At the r²SCAN+rVV10//rev-vdW-DF2 level, the reaction CH3OH* → CH3* + OH* on Ir(211) precovered with 1.6 (MeCp) per nm² (1.82 nm² cell) (remark: the same calculation in rev-vdW-DF2 missed its lab check on clean surfaces' barriers; a lower path, on which other bonds change too, may exist; the clean surface's cell may differ in width) shows an E_TS(covered) − E_TS(clean), both relative to the gas phase of 0.08 eV.
At the RPBE//rev-vdW-DF2 level, the WSi₂(112) surface reaction SiCl₄* → SiCl₃* + Cl* (tetragonal structure, Si-terminated slab, 14.5 at./nm² of preadsorbed Si) (1.24 nm² cell) (remark: the search may have missed a lower arrangement of the layer; the saddle is mainly another motion than the bond's breaking; the clean surface's value is doubtful; it binds differently on the clean surface) shows an E_TS(covered) − E_TS(clean), both relative to the gas phase of -0.08 eV.
At the optB88-vdW//rev-vdW-DF2 level, the reaction Ru(CH2CHCHCH2)(PhEt)* → Ru(CH2CHCHCH)(PhEt)* + H* on Ru(10-15) precovered with 11.8 H per nm² (1.69 nm² cell, PhEt: ethylbenzene) (remark: the same calculation in rev-vdW-DF2 missed its lab check on clean surfaces' barriers; the barrier may be too low, as DFT didn't follow the whole path; it binds differently on the clean surface) shows an E_TS(covered) − E_TS(clean), both relative to the gas phase of 1.52 eV.
At the rev-vdW-DF2 level, SiH₃Cl* dissociating to SiH₂Cl* + H* on Co/Si-terminated CoSi(100) at 1.3 iPr-amd/nm² (1.56 nm² cell, iPr-amd: N,N'-diisopropylacetamidinate) (remark: this method missed its lab check on clean surfaces' barriers; the clean surface's value is doubtful; the clean surface's cell may differ in width) shows an E_TS(covered) − E_TS(clean), both relative to the gas phase of -0.16 eV.
According to r²SCAN+rVV10//rev-vdW-DF2, the reaction IrCl(CO)3* → Ir(CO)3* + Cl* on Si-terminated IrSi(011) (axes b < a < c) precovered with 7.6 CH3 per nm² (1.57 nm² cell) (remark: the same calculation in rev-vdW-DF2 missed its lab check on clean surfaces' barriers; the saddle has no imaginary mode on a rigid slab; the surface itself rearranges; the layer rearranges into a higher form than its reference, and a lower one may exist; it binds differently on the clean surface) has an E_TS(covered) − E_TS(clean), both relative to the gas phase of 3.25 eV.
At the rev-vdW-DF2 level, the surface reaction MoI₄* + Si* ⟶ MoI₃* + SiI* over Si-terminated tetragonal MoSi₂(112) with 16.9 nm⁻² of preadsorbed Si (1.24 nm² cell) (remark: this method missed its lab check on clean surfaces' barriers; the layer has a lower arrangement that the search missed; the barrier may be too high, as the path starts above the reactants' lowest state; the surface itself rearranges; the layer rearranges into a lower form than its reference; the clean surface's value is doubtful) shows an E_TS(covered) − E_TS(clean), both relative to the gas phase of 0.26 eV.
According to RPBE//rev-vdW-DF2, the surface reaction RhH(CO)₄_ads → Rh(CO)₄_ads + H_ads on Rh(111) with 7.9 × 10¹⁴ cm⁻² of preadsorbed CO (1.01 nm² cell) (remark: the clean surface was searched harder than the layer; only an estimate, as no saddle converged; the clean surface's value is doubtful) has an E_TS(covered) − E_TS(clean), both relative to the gas phase of 2.08 eV.
According to optB88-vdW//rev-vdW-DF2, H loss from AlH(CH₃)₂* to give Al(CH₃)₂* and H* on the Al-terminated (110) facet of Al₃Ta already carrying 5.7 I adatoms per nm² (1.4 nm² cell) (remark: the same calculation in rev-vdW-DF2 missed its lab check on clean surfaces' barriers; it binds differently on the clean surface) has an E_TS(covered) − E_TS(clean), both relative to the gas phase of 0.09 eV.
According to r²SCAN+rVV10//rev-vdW-DF2, dissociation of adsorbed Si₂Cl₆ into 2 adsorbed SiCl₃ on the Si-terminated NiSi₂(111) surface precovered with 7.8 Cl per nm² (1.15 nm² cell) (remark: the same calculation in rev-vdW-DF2 missed its lab check on clean surfaces' barriers; only an estimate, as no saddle converged; the clean surface's value is doubtful; it binds differently on the clean surface) has an E_TS(covered) − E_TS(clean), both relative to the gas phase of 1.91 eV.
According to r²SCAN+rVV10//rev-vdW-DF2, H loss from SiH₂I₂* to give SiHI₂* and H* on the Si-terminated (110) facet of Mo₃Si already carrying 5.9 I adatoms per nm² (1.35 nm² cell) (remark: the same calculation in rev-vdW-DF2 missed its lab check on clean surfaces' barriers; the layer rearranges into a higher form than its reference, and a lower one may exist; it binds differently on the clean surface) has an E_TS(covered) − E_TS(clean), both relative to the gas phase of 2.53 eV.
According to optB88-vdW//rev-vdW-DF2, SiHCl₃* dissociation to SiCl₃* and H* on N(CH₃)₂-precovered (3.7 nm⁻²), Si-terminated C54-TiSi₂(111) (1.36 nm² cell) (remark: the same calculation in rev-vdW-DF2 missed its lab check on clean surfaces' barriers; the barrier may be too high, as the path starts above the reactants' lowest state; the layer rearranges into a higher form than its reference, and a lower one may exist; DFT didn't follow the whole path; the clean surface's value is doubtful) has an E_TS(covered) − E_TS(clean), both relative to the gas phase of 0.93 eV.
According to RPBE//rev-vdW-DF2, the reaction Ni(acac)2* → Ni(CH3C(O)CHC(CH2)O)(acac)* + H* on Ni/Si-terminated NiSi(111) precovered with 2.6 H per nm² (1.54 nm² cell, acac: acetylacetonate) (remark: it binds differently on the clean surface) has an E_TS(covered) − E_TS(clean), both relative to the gas phase of 0.95 eV.
According to rev-vdW-DF2, the reaction Ru(CO)4* → Ru(CO)3* + CO* on Al-terminated RuAl(100) precovered with 14.9 Al per nm² (1.07 nm² cell) (remark: this method missed its lab check on clean surfaces' barriers; the layer is metastable; the clean surface's value is doubtful) has an E_TS(covered) − E_TS(clean), both relative to the gas phase of -0.08 eV.
According to RPBE//rev-vdW-DF2, HI* → H* + I* on PF₃-precovered Mo(110) (3.6 PF₃/nm²) (1.12 nm² cell) (remark: the clean surface was searched harder than the layer; the saddle is mainly another motion than the bond's breaking; the clean surface's value is doubtful; the top lies below the separated reactants or products) has an E_TS(covered) − E_TS(clean), both relative to the gas phase of -0.13 eV.
At the rev-vdW-DF2 level, the reaction Al(N(CH3)2)3* → Al(N(CH3)2)2* + N(CH3)2* on Al/Ni-terminated NiAl(110) precovered with 2.4 dmap per nm² (1.64 nm² cell, dmap: 1-dimethylamino-2-propoxide) (remark: this method missed its lab check on clean surfaces' barriers; the layer has a lower arrangement that the search missed; the surface itself rearranges; the layer rearranges into a higher form than its reference, and a lower one may exist) shows an E_TS(covered) − E_TS(clean), both relative to the gas phase of 1.86 eV.
At the rev-vdW-DF2 level, the reaction Ti(CH3)Cl3* → TiCl3* + CH3* on Al-terminated Al3Ti(110) precovered with 17.9 Ti per nm² (1.4 nm² cell) (remark: this method missed its lab check on clean surfaces' barriers; the saddle has no imaginary mode on a rigid slab; the surface itself rearranges; the clean surface was searched harder than the layer) shows an E_TS(covered) − E_TS(clean), both relative to the gas phase of -4.46 eV.
At the RPBE//rev-vdW-DF2 level, the reaction Co(iPr-dad)2* → Co(CH3CH(CH3)NCHCNCH(CH3)CH3)(iPr-dad)* + H* on Si-terminated CoSi2(111) precovered with 0.7 iPr-dad per nm² (1.49 nm² cell, iPr-dad: 1,4-diisopropyl-1,4-diazabutadiene) shows an E_TS(covered) − E_TS(clean), both relative to the gas phase of 1.11 eV.
At the r²SCAN+rVV10//rev-vdW-DF2 level, the reaction Cu(hfac)(vtms)* → Cu(CF3C(O)CC(CF3)O)(vtms)* + H* on Al-terminated θ-CuAl2(001) precovered with 21.9 Cu per nm² (1.83 nm² cell, hfac: hexafluoroacetylacetonate, vtms: vinyltrimethylsilane, SiC5H12) (remark: the same calculation in rev-vdW-DF2 missed its lab check on clean surfaces' barriers; the surface itself rearranges; counts from the reactant's rearranged layer; the top may be too high, as its layer is in a higher form than the reactant's; the layer is metastable; the clean surface was searched harder than the layer; it binds differently on the clean surface) shows an E_TS(covered) − E_TS(clean), both relative to the gas phase of 0.71 eV.
At the r²SCAN+rVV10//rev-vdW-DF2 level, the reaction TaBr5* → TaBr4* + Br* on Si-terminated TaSi2(10-12) precovered with 11.8 Si per nm² (1.53 nm² cell) (remark: the same calculation in rev-vdW-DF2 missed its lab check on clean surfaces' barriers; the clean surface was searched harder than the layer) shows an E_TS(covered) − E_TS(clean), both relative to the gas phase of 0.44 eV.